DFT results

The (100) surface of pyrite palladium diselenide (film thickness 12.4 Å) was studied in LDA, where its density of states within about 0.2 eV of the Fermi energy equals 0.467 states/eV per atom.
Within r²SCAN, Cs$_2$PbSnBr$_2$Cl$_4$ (I4/mmm) is found to have a m$_h$* (harmonic average over directions) of 0.142 m_0.
Within PBEsol, a germanium dopant on an arsenic site (GeAs) in LiBeAs (P4/nmm) (1 out of 8) (remark: doubtful) is found to have a substitution energy E$_{sub}$ of 1.15 eV.
Within r²SCAN, Al (Fm-3m) is found to have a density of states within about 0.2 eV of the Fermi energy of 0.357 states/eV per atom and an average Fermi velocity of 15.34 10⁵ m/s.
A tin dopant on an indium site (SnIn) (site 1 of 2) in In$_2$Ga$_3$N$_5$ (R3m) (12.5% Sn-doped) was studied in PBEsol, where its a-axis lattice constant equals 3.312 Å, its lattice parameter c equals 41.06 Å, its average of the 4 shortest interatomic distances from the doping site equals 2.057 Å and its change in average atomic volume equals 0.152 %.
Within HSE06@PBE, Zn$_2$SeS (P$\bar{4}$m2) is found to have a calculated band gap of 2.50 eV.
Within r2SCAN+D3(BJ)-ATM, a nitrogen dopant on a sulfur site (NS) in In$_3$GaSe$_3$S (P3m1) (-3% biaxial strain in the (0001) plane (indexed on the ordered cell), 1 in 4) is found to have a total spin moment per cell of 0.994 μ_B and a largest single-site spin moment (m$_{max}$) of 0.409 μ_B.
The (110) surface of zinc-blende mercury selenide (film thickness 11.1 Å) was studied in TPSS (remark: doubtful: it includes the strain energy of another functional's geometry), where its surface energy equals 0.12 J/m².
Within PBEsol, GeSiO$_4$ (C222$_1$) is found to have a mean atomic volume of 14.5 A^3/atom.
A nickel dopant on a silver site (NiAg) (site 1 of 2) in LiAg$_3$ (I4/mmm) (16.7% Ni-doped) was studied in WC, where its density of states within about 0.4 eV of the Fermi energy equals 0.366 states/eV per atom.
A titanium dopant on an aluminum site (TiAl) in GaAlSb$_2$ (R3m) (1 out of 7) was studied in HSEsol, where its calculated E$_{LUMO}$ − E$_{HOMO}$ equals 0.000 eV, its total spin moment per cell equals 1 μ_B and its largest single-site spin moment (m$_{max}$) equals 0.860 μ_B.
Within PBE, the (100) surface of zirconia (ZrO$_2$) (P4$_2$/nmc) (film thickness 7.2 Å) is found to have an E$_{vac}$ − E$_{CBM}$ of 2.48 eV. In experiments on ZrO2 (phase not stated), the electron affinity is 2.5 eV.
Within PW91, a free-standing 2D crystal of In$_2$TeSe (R3m) (1-layer) is found to have a calculated E$_g$ (direct) of 1.156 eV.
Within PBE, a neutral Cu vacancy in Ba2LaCu2TlO7 (Pmm2) (26-atom cell) is found to have a density of states within about 0.4 eV of the Fermi energy of 0.298 states/eV per atom.
Within SevenNet-0 (machine-learned potential), the (110) surface of SrCd (Pm-3m) (16.9 Å film) is found to have a surface energy of 0.26 J/m².
The (11-20) surface of AlCu (R-3m) (8.3 Å film) was studied in vdW-DF, where its density of states within about 0.2 eV of the Fermi energy equals 0.409 states/eV per atom.